Simulation summary

monoclinic FeCrSr$_{4}$O$_{6}$ (C2/m)
functional: MACE-MPA-0 (machine-learned potential)
remark: not the ground state
B$_{0}$: 82 GPa